DFT results

We ran PBEsol on r2SCAN geometries on Ru diffusion by exchange with a vacancy in cubic AuAl2 (purple plague) in Fm-3m (substitutional on the Al site, paired with an Al vacancy, chemical potentials limited by the elemental phases or spontaneous vacancy formation, competing compounds neglected) (remark: the same calculation in r2SCAN missed its lab check; an upper bound; diffusion in real samples may be far faster) and found that its activation energy of diffusion with equilibrium vacancies, Au-rich is 1.96 eV and its activation energy of diffusion with equilibrium vacancies, Al-rich is 2.63 eV.

When a N–Y defect pair (N_O–Y_Al) in sapphire (alumina) (charge +1, atom: Al with 5 O at 1.79 to 2.05 Å and 1 N at 1.89 Å, 1.9 Å from the defect) is calculated with PBEsol ΔSCF on r2SCAN geometries (remark: such values missed their lab check, which had only other elements), the Al 2p binding energy shift with respect to the pristine bulk is 0.38 eV.

When the gas-phase ligand exchange Mo(CH2CHCH2)Cp(CO)2 + Al(CH3)3 → Mo(CH3)Cp(CO)2 + Al(CH2CHCH2)(CH3)2 is calculated with PBE0-D3(BJ)//ωB97X-D3(BJ) (remark: not checked against measurements), the enthalpy change of the reaction at 298 K is 158.2 kJ mol⁻¹.

We ran r2SCAN+rVV10 on the etch step (*N)2(*NH)SiF + HF(g) + HF(g) → (*N)2SiF2 + *NH2 + HF(g) (HF breaking the Si-N back bond (to *NH), with a second HF as the proton's relay) on a-Si3N4 (NH2 areal density = 4.3 nm⁻², NH areal density = 4.3 nm⁻²) (reacting Si: initial d(Si-F) = 1.61 Å, d(Si-N) = 1.70, 1.78, 1.82 Å, 1.70 Å bond broken, 1.16 nm² supercell) (remark: its edge-sharing tetrahedra may be unusually reactive; one patch of a glass that a learned potential made; one site of one small amorphous model; the path runs on past a lower adduct; the surface is metastable, as it has a lower form) and found that its newly formed Si–F bond distance in the product state is 1.65 angstrom and its newly formed N–H bond distance in the product state is 1.00 angstrom.